Calculated properties

With r2SCAN meta-GGA, we obtain for an O atom (bonded to 2 Ga and 1 Zn; 2.87 Å from the defect) at an O vacancy (charge 0; the missing O was bonded to 3 In and 1 Ga; nearest metals Ga at 1.4 Å, In at 1.9 Å, In at 2.2 Å, In at 2.6 Å and Ga at 3.4 Å) in amorphous InGaZnO4 (remark: such values missed their lab check; a learned potential made the glass) a quadrupole coupling C_Q of ¹⁷O of 5.71 MHz and a field-gradient asymmetry η of 0.27. With DFT (PBEsol), we obtain for N in an interstitial position (N(i)) in dihafnium silicide (I4/mcm) (remark: not checked against measurements) a formation energy relative to that of N's most stable site (extreme Hf-rich limit, where a native defect costs no energy) of 0.38 eV, a formation energy relative to that of N's most stable site (extreme Si-rich limit, where a native defect costs no energy) of 0.00 eV and a formation energy relative to that of N's most stable site (chemical potentials midway between their two extremes) of 0.00 eV. With transition-state theory with Eckart tunneling on ωB97M-V//ωB97X-D3(BJ), we obtain for the gas-phase reaction Hf(CH3O)(MeCp)2(CH3) + cyclo[CH2SiH2CH2SiH2] → Hf(CH2SiH2CH2SiH2CH3)(CH3O)(MeCp)2 (second reactant: a molecular model of a carbosilane ring of two Si; surface modeled: a low-k organosilicate) (remark: not checked against measurements; another of the model's groups binds in the highest saddle, which may lie too low) a log10 of the reaction probability per collision (100 °C, high-pressure limit) of -32.5, a log10 of the reaction probability per collision (200 °C, high-pressure limit) of -27.3, a log10 of the reaction probability per collision (300 °C, high-pressure limit) of -23.9 and a log10 of the reaction probability per collision (400 °C, high-pressure limit) of -21.4. Calculations on the reaction of Si(OH)F2-OH with H3PO4 in water that breaks the Si-O bond (microsolvated by 3 extra waters, 1 mol/L etchant, associative route) with ωB97M-V/SMD//B3LYP-D4 (remark: this method missed its lab check) yield a Gibbs energy barrier at 25 °C (largest rise from the reactants or any minimum reached first) of 34.5 kJ/mol, a log10 of the Eyring rate per bond in s⁻¹ (25 °C, 1 mol/L of etchant) of 6.7 and a log10 of the second-order Eyring rate constant per bond in L mol⁻¹ s⁻¹ (25 °C, dilute limit) of 6.7. Calculations on the second transition state in the aqueous cleavage of the Si-C bond of SiF3-CH3 (a cluster model of a low-k organosilicate) by HF (6 further explicit waters, etchant at 1 mol/L, associative path; at this point: Si-O forms) with B3LYP-D4/C-PCM yield a Si-C distance (bond to the leaving group) of 1.886 Å, a magnitude of the imaginary frequency of 74 cm-1, a Si-O distance (forming bond) of 2.481 Å and an angle between the forming bond and the bond to the leaving group of 84 degrees. With rev-vdW-DF2, we obtain for the reaction MoO2Br2* + Si(CH3)3* → MoO2Br* + SiBr(CH3)3* on Mo(110) (remark: the saddle is only one stage's, and another may be higher; DFT didn't follow the whole path) a Mo-Br distance in the transition state (breaking bond) of 3.86 Å, a Br-Si distance in the transition state (forming bond) of 2.32 Å, a magnitude of the transition state's imaginary frequency (rigid slab) of 31 cm-1, a net Bader charge on the adsorbate in the transition state of -1.87 e and a zero-point correction to the forward barrier of 0.04 eV. Calculations on CaGe (Cmcm) (relaxed using the r2SCAN functional, c the shortest axis and b the longest) with LAK yield a ballistic conductance per area (across the (111) plane) of 0.256 ×10¹⁵ S/m². With rev-vdW-DF2, we obtain for the reaction Al(C2H5)2(Cp)* → Al(C2H5)2* + (Cp)* on Al/Sc-terminated Al3Sc(111) a Al-C distance in the transition state (breaking bond) of 2.58 Å, a magnitude of the transition state's imaginary frequency (rigid slab) of 88 cm-1, a net Bader charge on the adsorbate in the transition state of -0.58 e and a zero-point correction to the forward barrier of 0.03 eV. Calculations on adsorbed O2 on bare Al(111) (coverage 0.91 per nm², reacted: split into 2 × O (on Al), 1 O-O bond opened) with r²SCAN+rVV10 (remark: this method missed its lab check) yield a reactive adsorption energy from the gas (negative if exothermic) of -9.46 eV. Calculations on a Zn atom (bonded to 4 O at 1.93 to 2.11 Å) in gallium zinc oxide (amorphous, 1 Ga per 2 Zn) (defect-free quenched configuration #2) with HSE06 on r²SCAN geometries (remark: such values missed their lab check; a learned potential made the glass) yield a quadrupole coupling C_Q of ⁶⁷Zn of 22.2 MHz. Calculations on InAs (F-43m) with Si replacing 1.56% of the In atoms (2.8×10²⁰ cm⁻³) (without spin-orbit coupling, r2SCAN+rVV10 cell size and shape kept as before doping, periodically spaced neutral dopants) with TASK on r²SCAN geometries (remark: the same calculation in HSE06 missed its lab check) yield a rise of the absorption edge (undoped host with as many electrons in rigid bands) of 1.230 eV, an optical effective mass (undoped host with as many electrons in rigid bands) of 0.255 m_e and a unscreened plasma energy (undoped host with as many electrons in rigid bands) of 1.23 eV. With r²SCAN with HSE06 band edges, we obtain for B replacing Zr (B(Zr)) in zirconium oxide (Pca21) (for atomic reservoirs at Δμ(B) = 0 eV and Δμ(Zr) = 0 eV, zero being the pure element) (remark: not checked against measurements) a formation energy with Fermi level at valence band top (charge +3) of 4.70 eV, a formation energy with Fermi level at valence band top (charge +2) of 5.19 eV, a formation energy with Fermi level at valence band top (charge +1) of 6.02 eV, a formation energy with Fermi level at valence band top (charge -1) of 8.35 eV and a formation energy with Fermi level in mid gap of 5.60 eV. With LAK, we obtain for Li7Ge2 (Cmmm) (r2SCAN structure, axes c < a < b) a mean Fermi velocity of 6.30 ×10⁵ m/s. With r²SCAN+rVV10//rev-vdW-DF2, we obtain for CH2CHCHCCCH2 adsorbed on Al/Ir-terminated IrAl(110) (remark: the same calculation in rev-vdW-DF2 missed its lab check) an adsorption energy (negative if bound) of -4.04 eV and a formation energy (against CH4(g) and H2(g)) of 6.37 eV. Calculations on wurtzite Al0.67Sc0.33N with Y on 16.7% of the cation sites ((0001) film at 0% biaxial strain, one quasi-random Al24Sc16Y8N48 cell, single domain) with r²SCAN+rVV10 yield a clamped-ion piezoelectric constant e33 of -0.46 C/m², an internal-strain part of the piezoelectric constant e33 of 3.40 C/m² and a clamped-ion elastic constant C33 of 323 GPa. Calculations on N on O's site in amorphous In-Zn oxide (In:Zn = 1:5) (at an O site originally bonded to Zn at 2.00 Å, Zn at 2.11 Å, In at 2.15 Å, In at 2.21 Å) with HSE06 hybrid DFT (remark: a learned potential made the glass; not checked against measurements, and a related check on crystals missed; the RPA puts such levels lower in energy; one site in one model) yield a transition level below conduction band (+1/-1) of 0.37 eV. Calculations on the initial uptake of TiBr4 after the inhibitor (dimethylamino)trimethylsilane (100 Pa; a full layer wherever it stays) on clean Cu(111) vs. methylated amorphous SiO2 as a proxy for SiOCH, with Si-CH3 and OH densities of 2.8 and 1.4 nm⁻² (P_prec = 10 Pa) with transition-state theory on rev-vdW-DF2//r²SCAN+rVV10 (no better than guessing on published processes) (remark: this method missed its lab check on sticking probabilities; first steps on ideal surfaces, not a film's selectivity; one patch of a glass that a learned potential made; the limits are for a further step that takes 1 s or no time; the slab may have a lower form; this approach missed its lab check on selectivity; uptake on Cu(111) is rough) yield a lower limit of log10 of the uptake rate on Cu(111) over that on SiOCH (250 °C) of 4.9, a lower limit of log10 of the uptake rate on Cu(111) over that on SiOCH (400 °C) of 1.1, a lower limit of log10 of the uptake rate on Cu(111) over that on SiOCH (550 °C) of -1.4, a upper limit of log10 of the uptake rate on Cu(111) over that on SiOCH (250 °C) of 9.3, a upper limit of log10 of the uptake rate on Cu(111) over that on SiOCH (400 °C) of 8.1 and a upper limit of log10 of the uptake rate on Cu(111) over that on SiOCH (550 °C) of 7.3. Calculations on breakdown of CCHCHCHCO already adsorbed on rhodium (211) into CHCHCHC* and CO* with harmonic transition-state theory on optB88-vdW//rev-vdW-DF2 (remark: the same calculation in rev-vdW-DF2 missed its lab check on barriers) yield a log10 of the forward rate constant in s⁻¹ (200 °C) of 6.2, a log10 of the forward rate constant in s⁻¹ (300 °C) of 7.6, a log10 of the forward rate constant in s⁻¹ (400 °C) of 8.5 and a log10 of the backward rate constant in s⁻¹ (300 °C, per site at unit coverages) of 0.9. Calculations on the reaction Si-H* + Hf(MeCp)2Me2 → Si-Me* + HfH(MeCp)2Me (Hf(MeCp)2Me2 = dimethylbis(methylcyclopentadienyl)hafnium) on Si(100)-(2×1) with two H per dimer, one on each dimer atom (1.18 nm² surface unit cell, gas-phase pressure of 10 Pa) with transition-state theory on rev-vdW-DF2//r²SCAN+rVV10 (remark: this method missed its lab check on sticking probabilities; crowded by its periodic images; with estimated vibrations) yield a log10 of the net rate per site in s⁻¹, ignoring competing reactions (150 °C) of -9.9, a log10 of the net rate per site in s⁻¹, ignoring competing reactions (250 °C) of -8.4, a log10 of the net rate per site in s⁻¹, ignoring competing reactions (350 °C) of -7.4 and a log10 of the net rate per site in s⁻¹, ignoring competing reactions (450 °C) of -6.7. Calculations on the gas-phase dissociation IrCp(C2Me2)(CO)⁻ (rearranged) → IrCp(CO)⁻ + MeC≡CMe (C2Me2: 2-butyne) with ωB97M-V//ωB97X-D3(BJ) (remark: not checked against measurements) yield a dissociation energy at 0 K of 1.05 eV. Calculations on (La, Sc) co-doped Ruddlesden-Popper Sr3Ti2O7 (2 La on Sr sites and 2 Sc on Ti sites per 2 formula units) (lowest arrangement found, stress-free, space group P-1, the ideal Ruddlesden-Popper cell's axes a ≤ b) with PBEsol on r²SCAN+rVV10 geometries (remark: not checked against measurements) yield a mean Born effective charge of O along a of -2.79 e, a mean Born effective charge of O along b of -2.80 e and a mean Born effective charge of O along c of -2.77 e. Calculations on SiH2Cl2 + AlI3 → SiHCl2I + AlHI2 (gas-phase ligand exchange) with PBE0-D3(BJ)//ωB97X-D3(BJ) (remark: not checked against measurements) yield a reaction enthalpy at 298 K of 62.9 kJ/mol. Calculations on Pt at the Mo(001)/TiN(001) coincidence interface (solute on the most open Mo site, one per 0.79 nm², 8:9 cell match, 45° rotation, TiN strain -0.7% and -0.7%) with r2SCAN meta-GGA (remark: not checked against measurements; an idealized interface, with no sites tried inside the TiN) yield a segregation energy from a substitutional site in bulk Mo (negative if bound) of -0.14 eV. Calculations on the gas-phase protolysis MoCp(CO)2(NO) + HCl → MoCl(CO)2(NO) + CpH with r²SCAN-D4//ωB97X-D3(BJ) (remark: the same calculation in ωB97M-V missed its lab check on transition metals' reaction enthalpies) yield a reaction enthalpy at 298 K of 90.2 kJ/mol. With DFT-LDA, we obtain for wurtzite-phase AlN ((0001)-oriented film at +3% biaxial strain, lowest unconstrained polarization-switching path found for 48 formula units) (remark: not checked against measurements) a switching barrier of 80.9 meV per formula unit. Calculations on substitutional zinc on the indium site with additional hydrogen in the vicinity of the amorphous Al2O3/bixbyite In2O3(001) interface (3.9 Å past interface 1 into the bixbyite In2O3) with HSE06 hybrid DFT (remark: one site in one model) yield a net spin moment (charge state +1) of 1 μB and a largest Hirshfeld spin of one atom, on O (charge state +1) of 0.78 μB. With rev-vdW-DF2//r²SCAN+rVV10, we obtain for the reaction Al(CO)* + 3 F* → AlF3(CO)(g) at the added Al atom (originally bonded to 5 F) on (01-12) face of α-AlF3 after addition of one AlF3 formula unit (lateral cell area of 1.92 nm²) (remark: not checked against measurements; a state may be metastable) a desorption energy of the etch product of 2.22 eV. With a mean-field microkinetic model on rev-vdW-DF2 (worse than guessing on published processes), we obtain for Ru(0001) surface under thermal ALD of Ru with RuCl4, HI and H2 supplied in turn (doses: 10 Pa for 2 s then 100 Pa for 10 s then 100 Pa for 10 s, with 5 s purges) (remark: this model missed its lab check; by-products leave only because the model's crowding weakens their binding; unlimited, CVD-like growth from an endless supply of gas; the outcome rests on a by-product's vapour pressure, which is very unsure) a net Ru growth per cycle (400 °C) of 38 atoms/nm². Calculations on the gas-phase dissociation FeCpCl(CO)2 → FeCp(CO)2 + Cl with PBE0-D3(BJ)//ωB97X-D3(BJ) (remark: not checked against measurements) yield a bond dissociation energy at 0 K of 2.87 eV. Calculations on the gas-phase ion-pair dissociation e⁻ + IrF(NH2) → Ir(NH2)⁺ + F⁻ + e⁻ with CCSD(T)//ωB97X-D3(BJ) (remark: not checked against measurements; a ground state's spin is unsure) yield a thermochemical threshold energy at 0 K of 9.54 eV. Calculations on an O atom (bonded to 2 In and 1 Zn; 3.17 Å from the defect) at an O vacancy (charge 0; the missing O was bonded to 1 Ga and 2 Zn; nearest metals Ga at 1.5 Å, Zn at 1.6 Å, Zn at 1.7 Å, Zn at 3.2 Å and Ga at 3.3 Å) in amorphous indium gallium zinc oxide with an atomic ratio of In:Ga:Zn = 1:1:2 with HSE06 on r²SCAN geometries (remark: such values missed their lab check; a learned potential made the glass) yield a quadrupole coupling C_Q of ¹⁷O of 3.12 MHz. Calculations on gaseous BOCl2 (name: dichlorooxoboron) with binary-encounter-Bethe (BEB) theory on Hartree-Fock orbitals with an ωB97M-V threshold (remark: not checked against measurements; its ionization threshold is unsure) yield a peak total electron-impact ionization cross section of 8.31 Å² and an electron energy at the peak of the ionization cross section of 80 eV.